Simulation summary

compound & symmetry & case & method & remark & largest single-site spin moment (m$_{max}$) [Bohr magnetons] \\
\hline
tetragonal rubidium tetrafluoroferrate(III) & P4/mmm & (001) biaxial strain, ε = +3% & DFT (PBEsol) & doubtful: the result may have an error that comes from the set-up or the analysis & 3.733 \\
LiReSbBi & I4/mmm & - & PW91 & doubtful & 0.376 \\
monoclinic VHfO$_{4}$ & P2$_{1}$/c & +1.6% uniaxial strain parallel to [010] & DFT (PBE) & - & 0.996 \\
rhombohedral Co$_{3}$Fe$_{3}$Si$_{2}$ & R3m & (0001) biaxial strain, ε = -4.5% & r2SCAN meta-GGA & - & 2.907 \\